First-principles data

rhombohedral BiFeO3 (space group #161), biaxial ε∥ = -0.75%, (0001) plane / SevenNet-0 (machine-learned potential) / energy relative to the unstrained cell: 0.915 meV/atom / mean in-plane stress, positive in tension: -1.532 GPa
TiVC (space group #156) / MACE-MPA-0 (machine-learned potential) / volume: 11.9 Å³ per atom
Pd2NiBi (space group Pmma) / DFT (PBE) / volume: 16.7 Å³ per atom
BaTl2 (space group #191) / PBE+D3 / energy of formation: -0.39 eV per atom
Sr2SiCO6 (space group R32), +3% biaxial strain in the (0001) plane / DFT (PBE) / strain normal to the (0001) plane: -3.860 %
WSSe, isolated sheet, in-plane εxx = εyy = -0.5% / DFT (PBE) / theoretical smallest direct gap: 1.663 eV
HfWO5 (space group #6), [010]–[001] shear strain: +1.2% / DFT (PBEsol) / hole mass (harmonic mean over directions): 2.157 m_e / energy relative to the unstrained cell: 0.244 meV/atom / shear stress: 0.543 GPa
Ni2SO (space group P4/mmm) / WC (remark: doubtful) / density of states within about 0.2 eV of the Fermi level: 0.806 states/eV per atom / mean Fermi velocity: 4.711 10⁵ m/s